First-principles data

When La2YIn3Se4S2 [P-1] is calculated with DFT-HSE06, the enthalpy of mixing ΔH_mix from the C2/m end members La2YIn3S6 and La2YIn3Se6 is -2.171 meV per atom.